First-principles data

Task: estimate the r2SCAN meta-GGA result for GaCu4Fe3 (P4/mmm, no. 123).
Answer: crystal density 8.477 g cm⁻³, average distance from each atom to its closest neighbor 2.541 Å, cell length a 3.593 Å, c-axis length 7.456 Å and average of the 14 shortest interatomic distances from the Cu site 2.719 Å

Task: estimate the DFT (PBEsol) result for Os2O5 (C2/m, no. 12).
Answer: crystal density 8.488 g cm⁻³, average distance from each atom to its closest neighbor 1.894 Å, cell length a 9.498 Å, cell parameter along the b axis 3.868 Å, c-axis length 6.076 Å and β (conventional cell) 126.2 °

Q: What does r2SCAN meta-GGA give for PbGe2 (I41/amd, no. 141)?
A: The crystal density is 6.787 g cm⁻³, the average distance from each atom to its closest neighbor is 2.594 Å, the cell length a is 4.298 Å, the c-axis length is 18.67 Å and the average of the 4 shortest interatomic distances from the Pb site is 2.719 Å.

Task: estimate the r2SCAN meta-GGA result for Hg2MgSe2Te (Cm, no. 8).
Answer: crystal density 6.479 g cm⁻³, average distance from each atom to its closest neighbor 2.652 Å, cell length a 14.59 Å, cell parameter along the b axis 4.439 Å, c-axis length 6.195 Å and β (conventional cell) 114.7 °

Q: What does r2SCAN meta-GGA give for AlZnCuAg (P4mm, no. 99)?
A: The crystal density is 7.723 g cm⁻³, the average distance from each atom to its closest neighbor is 2.592 Å, the cell length a is 2.996 Å, the c-axis length is 6.320 Å and the average of the 14 shortest interatomic distances from the Ag site is 2.878 Å.

Task: estimate the r2SCAN meta-GGA result for Mo4Ti2Nb3 (P-3m1, no. 164).
Answer: crystal density 8.507 g cm⁻³, average distance from each atom to its closest neighbor 2.671 Å, cell length a 4.560 Å, c-axis length 8.218 Å and average of the 14 shortest interatomic distances from the Ti site 2.955 Å

Q: What does r2SCAN meta-GGA give for ordered In0.5Ga2.5BN4 (R3m, no. 160)?
A: The crystal density is 5.895 g cm⁻³, the average distance from each atom to its closest neighbor is 1.806 Å, the cell length a is 3.091 Å, the c-axis length is 61.00 Å and the average N-site bond length (first coordination sphere) is 1.897 Å.

Task: estimate the r2SCAN meta-GGA result for strontium metatantalate (P-31m, no. 162).
Answer: crystal density 6.947 g cm⁻³, average distance from each atom to its closest neighbor 2.055 Å, cell length a 5.326 Å, c-axis length 5.309 Å and average of the 6 shortest interatomic distances from the Sr site 2.559 Å

Task: estimate the DFT (PBEsol) result for Pt3Fe2Mn (P2/m, no. 10) (remark: not the ground state).
Answer: crystal density 15.23 g cm⁻³, average distance from each atom to its closest neighbor 2.614 Å, cell length a 4.577 Å, cell parameter along the b axis 2.730 Å, c-axis length 6.565 Å and β (conventional cell) 92.19 °

Q: What does r2SCAN meta-GGA give for ordered In0.25Ga0.75Sb (R3m, no. 160)?
A: The crystal density is 5.534 g cm⁻³, the average distance from each atom to its closest neighbor is 2.673 Å, the cell length a is 4.413 Å, the c-axis length is 43.29 Å and the average of the 4 shortest interatomic distances from the Sb site is 2.705 Å.

Q: What does HSE06 hybrid DFT give for Cd3Sn2STe4 (R3m, no. 160)?
A: The crystal density is 5.193 g cm⁻³, the average distance from each atom to its closest neighbor is 2.811 Å, the cell length a is 4.715 Å, the c-axis length is 55.65 Å and the average of the 4 shortest interatomic distances from the Sn site is 2.957 Å.

Task: estimate the DFT (PBEsol) result for Cd2Si2As3N (C2, no. 5).
Answer: crystal density 5.391 g cm⁻³, average distance from each atom to its closest neighbor 2.129 Å, cell length a 11.23 Å, cell parameter along the b axis 5.737 Å, c-axis length 5.556 Å and β (conventional cell) 116.6 °